r²SCAN run on SrAlSbTe₄ (No. 4) finished: density = 5.01 g/cm³, energy relative to competing phases = 118 meV/atom, cohesive energy Ec = 3.16 eV/atom
r²SCAN run on NaBaN (No. 123) finished: density = 3.76 g/cm³, cohesive energy Ec = 2.72 eV/atom, total density of states (TDOS) at EF = 0.661 per eV per atom
r²SCAN run on titania (No. 14) finished: density = 4.30 g/cm³, energy relative to competing phases = 13 meV/atom, cohesive energy Ec = 6.77 eV/atom [measured: TiO2 (phase not stated): cohesive energy 1913 kJ/mol (enthalpy of atomisation at 298.15 K); TiO2 (rutile, P42/mnm): density 4.25 g/cm³ (from X-ray cell)]
r²SCAN run on SrCaFe₂O₅ (No. 26) finished: density = 4.56 g/cm³, energy relative to competing phases = 2 meV/atom, cohesive energy Ec = 5.45 eV/atom
r²SCAN+D4 run on AgScSe₂ (No. 166) finished: density = 5.94 g/cm³, energy relative to competing phases = 38 meV/atom [measured: AgScSe2 (orthorhombic, AgErSe2 type, P212121): density 5.33 g/cm³ (X-ray density)]
r²SCAN+rVV10 run on UOCl3 (P42/mnm) finished: density = 4.63 g/cm³, energy relative to competing phases = -1 meV/atom, cohesive energy Ec = 4.99 eV/atom
r²SCAN run on Ba₂NiTaO₆ (No. 160) finished: density = 7.34 g/cm³, energy relative to competing phases = 30 meV/atom, cohesive energy Ec = 6.12 eV/atom
PBE run on AuUS (No. 129) finished: density = 12.33 g/cm³, energy relative to competing phases = 62 meV/atom, cohesive energy Ec = 4.99 eV/atom, total density of states (TDOS) at EF = 1.54 per eV per atom
PBE run on HoSI (No. 166) finished: density = 5.24 g/cm³, energy relative to competing phases = 36 meV/atom
r²SCAN+U run on Sr₂CoTcO₆ (No. 12) finished: density = 5.82 g/cm³, energy relative to competing phases = -38 meV/atom
r²SCAN run on YNi₄Be₄ (No. 139) finished: density = 5.90 g/cm³, cohesive energy Ec = 4.58 eV/atom, total density of states (TDOS) at EF = 0.46 per eV per atom
PBE run on BaLaTe4 (P4/nbm) finished: density = 6.00 g/cm³, energy relative to competing phases = 122 meV/atom, cohesive energy Ec = 3.83 eV/atom, total density of states (TDOS) at EF = 0.89 per eV per atom
r²SCAN run on Na₂Tl₂Pb (No. 92) finished: density = 7.35 g/cm³, energy relative to competing phases = 48 meV/atom, cohesive energy Ec = 1.96 eV/atom, total density of states (TDOS) at EF = 0.15 per eV per atom
r²SCAN run on Pb₂FeSbO₆ (No. 12) finished: density = 8.98 g/cm³, energy relative to competing phases = 58 meV/atom, cohesive energy Ec = 4.45 eV/atom
r²SCAN run on W2RuB2 (Cmmm) finished: density = 14.66 g/cm³, cohesive energy Ec = 7.17 eV/atom, total density of states (TDOS) at EF = 0.46 per eV per atom
r²SCAN+rVV10 run on Na₂Ca₃Sb₄ (No. 14) finished: density = 4.00 g/cm³, energy relative to competing phases = 23 meV/atom, cohesive energy Ec = 3.12 eV/atom
r²SCAN+rVV10 run on CuFeSiO₄ (No. 43) finished: density = 4.94 g/cm³, energy relative to competing phases = 156 meV/atom, cohesive energy Ec = 5.49 eV/atom
r²SCAN run on TiMnSi (P-62m) finished: density = 5.08 g/cm³, energy relative to competing phases = -105 meV/atom, cohesive energy Ec = 4.86 eV/atom, total density of states (TDOS) at EF = 0.44 per eV per atom
r²SCAN run on Co₄NiIr (No. 174) finished: density = 11.84 g/cm³, energy relative to competing phases = 3 meV/atom, cohesive energy Ec = 5.13 eV/atom, total density of states (TDOS) at EF = 0.75 per eV per atom
r²SCAN run on Sr2MnO3Cl (P4/nmm) finished: density = 4.74 g/cm³, energy relative to competing phases = 8 meV/atom, cohesive energy Ec = 5.12 eV/atom, total density of states (TDOS) at EF = 0.14 per eV per atom
PBE run on FeTlAs (No. 123) finished: density = 8.46 g/cm³, energy relative to competing phases = 121 meV/atom, cohesive energy Ec = 3.32 eV/atom, total density of states (TDOS) at EF = 0.81 per eV per atom
r²SCAN run on RaMgAcTaO₆ (No. 131) finished: density = 9.19 g/cm³, energy relative to competing phases = 16 meV/atom, cohesive energy Ec = 6.51 eV/atom
r²SCAN+rVV10 run on Ba₂BeBiN (No. 84) finished: density = 4.27 g/cm³, energy relative to competing phases = 320 meV/atom, cohesive energy Ec = 4.00 eV/atom
PBE run on SrGaSnH (No. 156) finished: density = 5.10 g/cm³, energy relative to competing phases = -4 meV/atom, cohesive energy Ec = 2.87 eV/atom
r²SCAN run on CrU₂N₃ (No. 71) finished: density = 12.16 g/cm³, energy relative to competing phases = 27 meV/atom, cohesive energy Ec = 6.16 eV/atom, total density of states (TDOS) at EF = 0.69 per eV per atom
PBE run on lutetium(III) chloride (No. 148) finished: density = 3.40 g/cm³, energy relative to competing phases = -1095 meV/atom, cohesive energy Ec = 4.40 eV/atom [measured: LuCl3 (C2/m): density 3.98 g/cm³]
r²SCAN run on SbB₃S₆ (No. 2) finished: density = 2.07 g/cm³, energy relative to competing phases = 9 meV/atom, cohesive energy Ec = 4.33 eV/atom
r²SCAN+rVV10 run on Tl₃NbTe₄ (No. 173) finished: density = 6.20 g/cm³, energy relative to competing phases = 98 meV/atom, cohesive energy Ec = 3.29 eV/atom
r²SCAN run on mercury(I) sulfate (No. 13) finished: density = 6.98 g/cm³, energy relative to competing phases = -78 meV/atom, cohesive energy Ec = 3.23 eV/atom
PBE run on NaUN₂ (No. 141) finished: density = 8.21 g/cm³, energy relative to competing phases = 25 meV/atom, cohesive energy Ec = 5.45 eV/atom
r²SCAN run on Ti₃BeN (No. 63) finished: density = 4.41 g/cm³, energy relative to competing phases = -4 meV/atom, cohesive energy Ec = 5.48 eV/atom, total density of states (TDOS) at EF = 0.82 per eV per atom
r²SCAN+rVV10 run on As₈S₁₄ (No. 2) finished: density = 3.24 g/cm³, energy relative to competing phases = 87 meV/atom, cohesive energy Ec = 3.14 eV/atom